carbon substituting for oxygen together with added hydrogen near the amorphous HfO₂/amorphous In₃GaZn₂O₈ interface, 2.5 Å into the amorphous In3GaZn2O8 from interface 1
functional: TASK
remark: one site in one model; a metastable level in HSE06; the same calculation in HSE06 missed its lab check
0/-1 trap level above the valence band edge of amorphous In₃GaZn₂O₈: 1.01 eV